Calculated properties

r2SCAN molecular dynamics predicts that one impact of a neutral 25 eV Ar atom on hydroxylated α-Al2O3(0001) with 15.3 bridging OH per nm² (incident along the surface normal, aim point 0.1 Å from the topmost Al, trajectory 1.63 Å from one H (0.8 Å above the top) and 1.67 Å from another H (0.8 Å above the top), T = 0 K) (remark: not checked against measurements; one trajectory, not a mean) has an exit angle of the reflected Ar (from the normal) of 7 degrees and a scattering angle of the reflected Ar (from its incident direction) of 173 degrees.